According to WC, C15 GdNi2 has a total magnetic moment per atom of 0.0 μ_B/atom. Experiment gives GdNi2 (Fd-3m) a saturation moment per atom of 2.37 μB (cubic Laves, 4.2 K). According to LDA, Mn3Ni3BiP2 [P-6] has a total magnetic moment per atom of 1.0 μ_B/atom. According to rSCAN, PdNi [Pm-3m] has a total magnetic moment per atom of 0.6 μ_B/atom. At the PBEsol level, MnN [P63/mmc] (remark: not the ground state) shows a total magnetic moment per atom of 0.9 μ_B/atom.